{"compound": "PdAu6In2", "space_group": "C2/m", "system": "(010) surface, 8.2 Å film", "method": "r²SCAN+SOC", "calculated bandgap [eV]": 0.00}
{"compound": "AlTi", "space_group": "I4_1/amd, No. 141", "method": "GGA-PBEsol", "volume [Å3/atom]": 15.9}
{"compound": "SnGe6Si", "space_group": "Amm2", "system": "neutral Ge-on-Si antisite, 32-atom cell", "method": "B3PW91", "calculated E_LUMO − E_HOMO [eV]": 0.143}
{"compound": "PdNi3Ge4", "space_group": "Cc, No. 9", "method": "GGA-PBEsol", "average DOS within approximately ±0.4 eV of the Fermi level [states/eV per atom]": 0.315, "ΔH_mix relative to NiGe (Pnma) and PdGe (Pnma) [meV per atom]": 25.01}
{"compound": "B2 AlNi", "method": "HSE", "average DOS within approximately ±0.4 eV of the Fermi level [states/eV per atom]": 0.286}
{"compound": "Au2Ga2Sn", "space_group": "P63/mmc", "system": "(0001) surface, 6.4 Å film", "method": "GGA-PBEsol", "remark": "doubtful", "electron work function [eV]": 4.32}
{"compound": "hcp Co", "space_group": "P63/mmc", "system": "Ga substituting for Co, 1 in 36", "method": "r²SCAN", "remark": "doubtful", "net spin magnetisation per cell [μB]": 60.56}
{"compound": "NiSn3", "space_group": "P63/m", "system": "(0001) surface, 7.9 Å film", "method": "rVV10", "remark": "doubtful: it includes the strain energy of another functional's geometry", "surface energy γ [J m-2]": 0.67}
{"compound": "Sn2AlHf5", "space_group": "C2/c, No. 15", "system": "neutral tin antisite on the aluminum site (Sn_Al), 32-atom cell, μi = μi(pure element)", "method": "optB88-vdW", "remark": "doubtful: it includes the strain energy of another functional's geometry", "formation energy E_f [eV]": 0.50}
{"compound": "ordered PbSe0.5Te0.5", "space_group": "R3m, No. 160", "system": "(11-20) facet, slab thickness = 8.7 Å", "method": "GGA-PBEsol", "surface energy γ [J m-2]": 0.32}
{"compound": "In4HgSe3", "space_group": "Pmn21", "system": "neutral In vacancy (site 1 of 3), 32-atom cell", "method": "HSE", "average DOS within approximately ±0.4 eV of the Fermi level [states/eV per atom]": 0.192}
{"compound": "BaH2O7Br2", "space_group": "C2/c", "system": "S substituting for Br, 1 in 4", "method": "GGA-PBEsol", "calculated E_LUMO − E_HOMO [eV]": 1.017}